First-principles data

RbBa$_3$Hf$_3$O$_8$F$_3$ (space group #129) was studied in r²SCAN+rVV10, where its E$_{form}$ equals -3.75 eV per atom.
Sc3Ni8Si4 (space group Fm-3m) was studied in r²SCAN, where its E$_{form}$ equals -0.72 eV per atom.
LiCa$_6$Mg$_4$ScS$_{12}$ (space group #5) was studied in r²SCAN+rVV10, where its E$_{form}$ equals -2.12 eV per atom.
rhombohedral BiFeO$_3$ (space group #161) was studied in r²SCAN, where its E$_{form}$ equals -1.48 eV per atom.
Within r²SCAN, BeZr$_2$SiTe$_2$ (space group #115) is found to have an E$_{form}$ of -0.57 eV per atom.
HfS$_2$ (space group #186) was studied in r²SCAN+D4, where its E$_{form}$ equals -1.81 eV per atom.
Pd2AsP2Se (space group P21212) was studied in r²SCAN, where its E$_{form}$ equals -0.35 eV per atom.
AlGeSe$_3$ (space group #148) was studied in HSE06+D3, where its E$_{form}$ equals -0.65 eV per atom.
Within r²SCAN, PdGa$_5$Al$_3$O$_{14}$ (space group #1) is found to have an E$_{form}$ of -2.23 eV per atom.
Within r²SCAN, Gd$_{16}$ScAl$_{15}$O$_{47}$ (space group #1) is found to have an E$_{form}$ of -3.54 eV per atom.
Within r²SCANh, B6N6Zn (space group P-62m, #189) is found to have an E$_{form}$ of -1.21 eV per atom.
Within r²SCAN+U, ZnMnO$_2$ (space group #166) is found to have an E$_{form}$ of -1.78 eV per atom.
ScTa$_{40}$Sb$_8$Se$_8$ (space group #5) was studied in r²SCAN, where its E$_{form}$ equals -0.29 eV per atom.
Within r²SCAN, ScRhSi (space group #62) is found to have an E$_{form}$ of -1.17 eV per atom.
RbBa$_3$Pt$_8$ (space group #160) was studied in r²SCAN, where its E$_{form}$ equals -0.72 eV per atom.
Within r²SCAN, Ti$_2$AsTe (space group #187) is found to have an E$_{form}$ of -0.85 eV per atom.